Crystal & Case & Method & Remark & Result \\
\hline
non-crystalline In–Ga–Zn oxide with [In]:[Ga]:[Zn] = 2:1:3 & Ga atom (with a share of the trapped electrons; neighbours O at 1.89, 1.93 and 1.96 Å; nearest metal In at 2.83 Å; 1.55 Å from the defect) at an O vacancy (charge 0; the missing O was bonded to 1 In, 2 Ga and 1 Zn; nearest metals Ga at 1.5 Å, In at 1.9 Å, Zn at 2.0 Å, Ga at 2.4 Å and In at 3.2 Å) & HSE06 on r²SCAN geometries & such values missed their lab check; a learned potential made the glass & ⁷¹Ga quadrupole coupling C_Q (eQV_zz/h) -18.8 MHz; asymmetry parameter of the nuclear quadrupole interaction 0.46 \\
glassy InGaZnO$_4$ & Ga atom (bonded to 4 O; 2.85 Å from the defect) at interstitial H (charge +1; as a hydroxyl; nearest metals Ga at 2.3 Å, In at 2.7 Å, In at 2.8 Å, Ga at 2.8 Å and In at 3.0 Å) & HSE06 on r²SCAN geometries & such values missed their lab check; a learned potential made the glass & ⁷¹Ga quadrupole coupling C_Q (eQV_zz/h) -20.4 MHz \\
amorphous ternary oxide containing indium and gallium in a mole ratio of 2 to 1 & Ga atom (bonded to 4 O; 3.29 Å from the defect) at interstitial H (charge -1; as H on metal; nearest metals Ga at 1.8 Å, In at 1.8 Å, In at 2.9 Å, Ga at 3.0 Å and Ga at 3.3 Å) & DFT (r2SCAN) & such values missed their lab check; a learned potential made the glass; usually not the lowest form at this charge & ⁷¹Ga quadrupole coupling C_Q (eQV_zz/h) 22.5 MHz; asymmetry parameter of the nuclear quadrupole interaction 0.44 \\
amorphous In-Ga-Zn oxide (In:Ga:Zn = 1:3:2) & Ga atom (bonded to 5 O; 3.95 Å from the defect) at interstitial H (charge -1; as H on metal; nearest metals In at 1.8 Å, Ga at 2.7 Å, Ga at 2.7 Å, Zn at 2.8 Å and Zn at 2.9 Å) & HSE06 on r²SCAN geometries & such values missed their lab check; a learned potential made the glass; usually not the lowest form at this charge & ⁷¹Ga quadrupole coupling C_Q (eQV_zz/h) 23.6 MHz \\
non-crystalline In–Ga–Zn oxide with [In]:[Ga]:[Zn] = 1:2:1 & Ga atom (bonded to 4 O at 1.82 to 1.87 Å), defect-free quenched configuration #1 & HSE06 on r²SCAN geometries & such values missed their lab check; a learned potential made the glass; the sign means little, as η is near 1 & ⁷¹Ga quadrupole coupling C_Q (eQV_zz/h) -14.2 MHz \\
amorphous ternary oxide containing indium and gallium in a mole ratio of 1 to 2 & Ga atom (bonded to 5 O at 1.91 to 2.11 Å), defect-free quenched configuration #1 & LAK on r²SCAN geometries & such values missed their lab check; a learned potential made the glass & ⁷¹Ga quadrupole coupling C_Q (eQV_zz/h) 13.4 MHz \\
glassy Ga$_2$O$_3$ & Ga atom (bonded to 5 O; 3.73 Å from the defect) at interstitial H (charge +1; as a hydroxyl; nearest metals Ga at 2.3 Å, Ga at 2.6 Å, Ga at 2.7 Å, Ga at 2.8 Å and Ga at 2.9 Å) & LAK on r²SCAN geometries & such values missed their lab check; a learned potential made the glass; includes a lasting rearrangement of the glass & ⁷¹Ga quadrupole coupling C_Q (eQV_zz/h) 18.1 MHz \\
non-crystalline In–Ga–Zn oxide with [In]:[Ga]:[Zn] = 1:3:6 & Ga atom (bonded to 4 O; 3.05 Å from the defect) at interstitial H (charge -1; as H on metal; nearest metals Zn at 1.7 Å, Zn at 1.7 Å, Ga at 2.6 Å, Zn at 2.7 Å and Ga at 3.0 Å) & DFT (r2SCAN) & such values missed their lab check; a learned potential made the glass; usually not the lowest form at this charge & ⁷¹Ga quadrupole coupling C_Q (eQV_zz/h) -22.5 MHz; asymmetry parameter of the nuclear quadrupole interaction 0.76 \\
amorphous In-Ga-Zn oxide (In:Ga:Zn = 2:2:1) & Ga atom (bonded to 4 O at 1.79 to 1.89 Å), defect-free, quenched sample 4 & DFT (r2SCAN) & such values missed their lab check; a learned potential made the glass & ⁷¹Ga quadrupole coupling C_Q (eQV_zz/h) -12.7 MHz; asymmetry parameter of the nuclear quadrupole interaction 0.47 \\
amorphous ternary oxide containing gallium and zinc in a mole ratio of 2 to 1 & Ga atom (bonded to 4 O at 1.81 to 1.88 Å), defect-free quenched configuration #1 & DFT (r2SCAN) & such values missed their lab check; a learned potential made the glass & ⁷¹Ga quadrupole coupling C_Q (eQV_zz/h) 11.2 MHz; asymmetry parameter of the nuclear quadrupole interaction 0.29 \\
amorphous In-Ga-Zn oxide (In:Ga:Zn = 2:3:1) & Ga atom (bonded to 4 O; 3.56 Å from the defect) at interstitial H (charge -1; as a hydroxyl; nearest metals Zn at 2.5 Å, Ga at 2.5 Å, Ga at 2.6 Å, Ga at 2.8 Å and Ga at 3.2 Å) & HSE06 on r²SCAN geometries & such values missed their lab check; a learned potential made the glass; metals trap two of the electrons, and in HSE06 such forms are almost never as stable as charge +1 & ⁷¹Ga quadrupole coupling C_Q (eQV_zz/h) 6.7 MHz \\
amorphous Ga-Zn oxide (Ga:Zn = 1:2) & Ga atom (bonded to 4 O; 3.87 Å from the defect) at an O vacancy (charge +2; the missing O was bonded to 1 Ga and 2 Zn; nearest metals Zn at 2.5 Å, Zn at 2.5 Å, Ga at 2.9 Å, Ga at 3.1 Å and Ga at 3.4 Å) & HSE06 on r²SCAN geometries & such values missed their lab check; a learned potential made the glass; includes a lasting rearrangement of the glass & ⁷¹Ga quadrupole coupling C_Q (eQV_zz/h) -23.0 MHz \\
amorphous ternary oxide containing indium and gallium in a mole ratio of 1 to 1 & Ga atom (bonded to 4 O; 3.56 Å from the defect) at interstitial H (charge -1; as a hydroxyl; nearest metals Ga at 2.4 Å, In at 2.6 Å, Ga at 2.9 Å, Ga at 3.0 Å and Ga at 3.1 Å) & DFT (r2SCAN) & such values missed their lab check; a learned potential made the glass; metals trap two of the electrons, and in HSE06 such forms are almost never as stable as charge +1; includes a lasting rearrangement of the glass & ⁷¹Ga quadrupole coupling C_Q (eQV_zz/h) 16.1 MHz; asymmetry parameter of the nuclear quadrupole interaction 0.78 \\
amorphous In-Ga-Zn oxide (In:Ga:Zn = 3:1:2) & Ga atom (bonded to 4 O; to 5 O without the defect; 2.29 Å from the defect) at an O vacancy (charge 0; the missing O was bonded to 2 In, 1 Ga and 1 Zn; nearest metals In at 1.5 Å, In at 1.7 Å, Ga at 2.3 Å, Zn at 2.9 Å and Ga at 3.4 Å) & LAK on r²SCAN geometries & such values missed their lab check; a learned potential made the glass; includes a lasting rearrangement of the glass & ⁷¹Ga quadrupole coupling C_Q (eQV_zz/h) 11.0 MHz \\
non-crystalline In–Ga–Zn oxide with [In]:[Ga]:[Zn] = 1:4:1 & Ga atom (bonded to 5 O and 1 H; to 6 O without the defect; 1.99 Å from the defect) at an O vacancy holding one H (charge +1; as H on metal; the missing O was bonded to 3 Ga; nearest metals Ga at 1.8 Å, Ga at 2.0 Å, Ga at 2.1 Å, Ga at 2.8 Å and Ga at 3.4 Å) & LAK on r²SCAN geometries & such values missed their lab check; a learned potential made the glass & ⁷¹Ga quadrupole coupling C_Q (eQV_zz/h) 16.5 MHz \\
amorphous ternary oxide containing gallium and zinc in a mole ratio of 1 to 1 & Ga atom (bonded to 4 O; 3.68 Å from the defect) at an O vacancy (charge +2; the missing O was bonded to 1 Ga and 2 Zn; nearest metals Ga at 1.8 Å, Zn at 2.1 Å, Zn at 2.2 Å, Ga at 3.2 Å and Zn at 3.5 Å) & LAK on r²SCAN geometries & such values missed their lab check; a learned potential made the glass & ⁷¹Ga quadrupole coupling C_Q (eQV_zz/h) -20.9 MHz \\
amorphous ternary oxide containing indium and gallium in a mole ratio of 3 to 1 & Ga atom (bonded to 4 O; 3.46 Å from the defect) at an O vacancy (charge 0; the missing O was bonded to 1 In and 2 Ga; nearest metals Ga at 1.5 Å, In at 1.9 Å, Ga at 2.4 Å, Ga at 2.7 Å and Ga at 3.5 Å) & LAK on r²SCAN geometries & such values missed their lab check; a learned potential made the glass & ⁷¹Ga quadrupole coupling C_Q (eQV_zz/h) -16.7 MHz \\
non-crystalline In–Ga–Zn oxide with [In]:[Ga]:[Zn] = 2:1:2 & Ga atom (bonded to 4 O; 3.77 Å from the defect) at an O vacancy holding one H (charge -1; as H on metal; the missing O was bonded to 1 In, 1 Ga and 1 Zn; nearest metals Ga at 1.8 Å, Zn at 2.0 Å, In at 2.5 Å, Zn at 3.0 Å and Zn at 3.3 Å) & LAK on r²SCAN geometries & such values missed their lab check; a learned potential made the glass; it may ionize in a larger cell; metals trap two of the electrons, and in HSE06 such forms are almost never as stable as charge +1; includes a lasting rearrangement of the glass & ⁷¹Ga quadrupole coupling C_Q (eQV_zz/h) -21.6 MHz \\
amorphous In-Ga-Zn oxide (In:Ga:Zn = 4:1:1) & Ga atom (bonded to 4 O at 1.83 to 1.88 Å), defect-free, quenched sample 1 & r²SCAN with semicore states & such values missed their lab check; a learned potential made the glass & ⁷¹Ga quadrupole coupling C_Q (eQV_zz/h) -14.2 MHz \\